{"formula": "ZrVS4", "sg": "P2/m", "xc": "BEEF-vdW", "remark": "doubtful: it relaxed to a cell whose proportions differ from the given one's by over 8%", "magnetization M [μB/atom]": 0.17}
{"formula": "CoPt7", "sg": "Fm-3m", "xc": "DFT-LDA", "remark": "doubtful", "magnetization M [μB/atom]": 0.44}